Simulation summary

Within DFT-PBE, a neutral Al vacancy in La2FeAlO6 (R-3) (40-atom cell) (remark: not the ground state; doubtful) is found to have a largest atomic spin magnetic moment of 3.804 μB.